Calculated properties

formula  case  theory  remark  ΔΔE_TS (covered − clean, each vs. gas phase) [eV]
the reaction Al(CH3)3* → Al(CH3)2* + CH3* on Al/Ni-terminated NiAl(110) precovered with 0.6 iPr-amd per nm²  1.64 nm² cell, iPr-amd: N,N'-diisopropylacetamidinate  r2SCAN+rVV10//rev-vdW-DF2  the same calculation in rev-vdW-DF2 missed its lab check on clean surfaces' barriers; the clean surface's cell may differ in width  -0.02
HI(ads) → H(ads) + I(ads) on Ru(0001) with 5.9 I atoms per nm² preadsorbed  supercell area of 1.02 nm²  RPBE//rev-vdW-DF2  the clean surface's value is doubtful; the saddle is mainly another motion than the bond's breaking  0.54